Computed values

1. InGaZnO4 with an amorphous structure, Ga atom (bonded to 5 O; 3.80 Å from the defect) at interstitial H (charge -1; as H on metal; nearest metals Zn at 1.6 Å, Ga at 1.7 Å, Zn at 3.0 Å, Zn at 3.2 Å and Ga at 3.3 Å): HSE06 on r2SCAN geometries (remark: such values missed their lab check; a learned potential made the glass; usually not the lowest form at this charge) ⁷¹Ga quadrupolar coupling constant C_Q 8.3 MHz